{"compound": "oxygen vacancy point defect sitting on the 180° wall between ferroelectric domains, wall plane (100), in the tetragonal phase of PbTiO₃", "system": "pseudomorphic to SrTiO₃, q = +2, defect coordinates (0.5, 0, 0.5) referred to the non-polar parent structure, defect coverage of one per 65 Å² of wall", "method": "PBEsol on r2SCAN+rVV10 geometries", "remark": "not checked against measurements; uncorrected for its images' field, which can attract the wall", "defect–wall interaction energy, with attraction counted as positive [eV]": 0.222, "absolute energy difference between the two domains [eV]": 0.000}
{"compound": "Be impurity replacing Hf at the 180° DW on (010) in the polar o-phase (Pca2_1) of Hf₀.₅Zr₀.₅O₂", "system": "opposite sign of tetragonal distortion in the two domains, no polar-layer offset, local Pbca structure, cations layered along [001], defect of charge -2 at fractional coordinates (0, 0, 0) of the paraelectric parent, wall area 53 Å² per defect", "method": "LDA on r2SCAN+rVV10 geometries", "remark": "not checked against measurements; the two domains differ here, though by symmetry they shouldn't; uncorrected for its images' field, which can attract the wall", "defect–wall interaction energy, with attraction counted as positive [eV]": -0.018, "absolute energy difference between the two domains [eV]": 0.027}
{"compound": "Zr impurity replacing Hf at the 180° DW on (110) in the polar o-phase (Pca2_1) of Hf₀.₅Zr₀.₅O₂", "system": "with the tetragonal pattern reversed and the polar layers in register, cations ordered in planes that alternate along c, charge 0, defect at (0.5, 0.5, 0) of the non-polar parent's cell, one defect per 74 Å² of wall", "method": "PBEsol on r2SCAN+rVV10 geometries", "remark": "not checked against measurements", "defect–wall interaction energy, with attraction counted as positive [eV]": 0.022, "absolute energy difference between the two domains [eV]": 0.001}
{"compound": "Mg in place of Al at the 180° domain wall on (21-30) in wurtzite AlN", "system": "an IDB* with a kink every 2½ cells, whose step moves those kinks, at +4% biaxial strain across the polar axis, charge -1, one defect per 83 Å² of wall", "method": "LDA on r2SCAN+rVV10 geometries", "remark": "not checked against measurements; uncorrected for its images' field, which can attract the wall", "defect–wall interaction energy, with attraction counted as positive [eV]": 0.130, "absolute energy difference between the two domains [eV]": 0.001}
{"compound": "Y in place of Hf paired with a vacancy of O at the 180° domain wall on (100) in polar orthorhombic (Pca21) HfO2", "system": "with the tetragonal pattern kept and the polar layers in register, charge +1, defect at (0, 0, 0) and (0.25, -0.25, -0.25) of the non-polar parent's cell, 3-fold O site, one defect per 51 Å² of wall", "method": "r2SCAN on r2SCAN+rVV10 geometries", "remark": "not checked against measurements; the wall slides freely from some places; the fixed cell favours places midway through a step; the wall is held partway through a step, so it depends on the defects' spacing; uncorrected for its images' field, which can attract the wall", "defect–wall interaction energy, with attraction counted as positive [eV]": 0.420}
{"compound": "Si impurity replacing Hf at the 180° DW on (100) in the polar o-phase (Pca2_1) of HfO₂", "system": "tetragonal mode preserved across the wall, polar layers in registry, charge state 0, defect at (0.5, 0, 0.5) in the nonpolar parent cell, one defect per 51 Å² of wall", "method": "LDA on r2SCAN+rVV10 geometries", "remark": "not checked against measurements; the wall slides freely from some places; the fixed cell favours places midway through a step", "defect–wall interaction energy, with attraction counted as positive [eV]": 1.123}
{"compound": "substitutional Ga on the Zn site at the 180° domain wall lying in the (10-10) plane of wurtzite ZnO", "system": "zigzag inversion domain wall IDB*, defect charge +1, one defect in every 101 Å² of wall plane", "method": "LDA on r2SCAN+rVV10 geometries", "remark": "not checked against measurements; uncorrected for its images' field, which can attract the wall", "defect–wall interaction energy, with attraction counted as positive [eV]": 0.089, "absolute energy difference between the two domains [eV]": 0.000}
{"compound": "La impurity replacing Hf at the 180° DW on (100) in the polar o-phase (Pca2_1) of HfO₂", "system": "with the tetragonal pattern reversed and the polar layers in register, charge -1, defect at (0, 0, 0) of the non-polar parent's cell, one defect per 51 Å² of wall", "method": "HSE06 on r2SCAN+rVV10 geometries", "remark": "not checked against measurements; uncorrected for its images' field, which can attract the wall", "defect–wall interaction energy, with attraction counted as positive [eV]": 0.427, "absolute energy difference between the two domains [eV]": 0.003}